{"formula": "freestanding Hf0.5Zr0.5O2 membrane with (101) faces and 6 cation layers, derived from the tetragonal P42/nmc polymorph", "case": "indexed on a 3.6 × 3.6 × 5.2 Å cell, Hf and Zr in alternate planes, bare, 1 Be for Hf and 1 O vacancy per 45 Å² cell, dopants in the second cation layer", "xc": "r²SCAN+rVV10", "remark": "not checked against measurements; the doped film is only metastable", "mean effective coordination number (ECoN) of Be": 4.0, "average bond length d_avg at the Be site [Å]": 1.685, "average Bader effective charge of Be [e]": 1.74, "minimum distance r_min from Be to the O vacancy site [Å]": 3.73, "avg. bond-vector change (far from dopants) [Å]": 0.04}